Computed values

Q: What does r²SCAN give for Th$_{4}$C$_{3}$ [Pm$\bar{3}$m] (spin-paired calculation)?
A: The ΔE$_{f}$ is -0.3 eV per atom.
Measurements on ThC0.75 (alloy, Fm-3m) find a formation enthalpy of -16.6 kcal/mol (298 K, oxygen bomb calorimetry).

Q: What does HSE06 give for Li2BiAuO4 [I4/mcm]?
A: The ΔE$_{f}$ is -0.9 eV per atom.

Task: estimate the r2SCAN+rVV10 result for ZnBe$_{4}$Te$_{5}$ [R3m].
Answer: ΔE$_{f}$ -0.5 eV per atom

Task: estimate the r²SCAN result for CrN$_{2}$ [P6$_{3}$/mmc].
Answer: ΔE$_{f}$ -0.3 eV per atom

Q: What does r2SCAN+U give for SrMoO$_{4}$ [P2$_{1}$/c]?
A: The ΔE$_{f}$ is -2.6 eV per atom.
When SrMoO4 (tetragonal, I41/a) is measured, the formation enthalpy is -1549.3 kJ/mol (298 K).

Q: What does r²SCAN give for LiLuAl$_{4}$C$_{4}$ [P$\bar{3}$m1]?
A: The ΔE$_{f}$ is -0.3 eV per atom.

Task: estimate the rev-vdW-DF2 result for WSiP$_{3}$ [P3m1].
Answer: ΔE$_{f}$ -0.3 eV per atom

Task: estimate the r²SCAN result for MgInGa2 [P4/mmm].
Answer: ΔE$_{f}$ 0.0 eV per atom